crystal & space group & case & functional & remark & result \\
\hline
takedaite (Ca3B2O6) & - & interstitial Ca (Ca(i)), in the growth that favours it most & r2SCAN with HSE06 band edges & further charges may be stable & formation energy with Fermi level at valence band top (charge +2) -3.68 eV; formation energy with Fermi level at valence band top (charge +1) 1.50 eV; formation energy with Fermi level at valence band top (charge 0) 6.36 eV \\
Ca2NaIO6 & P21/c & O vacancy (V(O)), site 4e at 0.18 0.17 0.45, in equilibrium with the phases into which the crystal would decompose & r2SCAN with HSE06 band edges & further charges may be stable & formation energy with Fermi level at valence band top (charge +2) -2.00 eV; formation energy with Fermi level at valence band top (charge +1) -0.18 eV; formation energy with Fermi level at valence band top (charge 0) 1.96 eV \\
SnMgCu2Te4 & I-4 & Li-for-Mg substitution (Li(Mg)), in the growth that favours it most & r2SCAN+rVV10 with HSE06 band edges & - & formation energy with Fermi level at valence band top (charge 0) 0.43 eV; formation energy with Fermi level at valence band top (charge -1) 0.48 eV \\
Zn3Mg2SeS4 & I-4m2 & S vacancy (V(S)), site 4f at 0 0.5 0.05, in the growth that favours it most & r2SCAN with HSE06 band edges & further charges may be stable & formation energy with Fermi level at valence band top (charge +2) -1.72 eV; formation energy with Fermi level at valence band top (charge +1) 0.58 eV; formation energy with Fermi level at valence band top (charge 0) 2.20 eV; formation energy with Fermi level at valence band top (charge -1) 5.37 eV; formation energy with Fermi level at valence band top (charge -2) 8.51 eV \\
cubic ScF3 & - & interstitial Sc (Sc(i)), in the growth that favours it most & r2SCAN with HSE06 band edges & - & formation energy with Fermi level at valence band top (charge +3) -18.73 eV; formation energy with Fermi level at valence band top (charge +2) -12.63 eV; formation energy with Fermi level at valence band top (charge 0) 2.56 eV \\
Ca7LiGe3H3 & Pnma & Ca antisite on the Li site (Ca(Li)), in the growth that favours it most & r2SCAN with HSE06 band edges & - & formation energy with Fermi level at valence band top (charge +1) -0.19 eV; formation energy with Fermi level at valence band top (charge 0) 1.04 eV \\
TiAl4O8 & C2/m & interstitial O (O(i)), in the growth that favours it most & r2SCAN with HSE06 band edges & - & formation energy with Fermi level at valence band top (charge +2) 1.08 eV; formation energy with Fermi level at valence band top (charge +1) 1.85 eV; formation energy with Fermi level at valence band top (charge 0) 3.42 eV; formation energy with Fermi level at valence band top (charge -1) 6.13 eV; formation energy with Fermi level at valence band top (charge -2) 8.27 eV \\
CsNO2 & P3121 & Na-for-Cs substitution (Na(Cs)), in equilibrium with the phases into which the crystal would decompose & r2SCAN with HSE06 band edges & - & formation energy with Fermi level at valence band top (charge +1) -0.51 eV; formation energy with Fermi level at valence band top (charge 0) 1.05 eV; formation energy with Fermi level at valence band top (charge -1) 5.36 eV; formation energy with Fermi level at valence band top (charge -2) 10.06 eV \\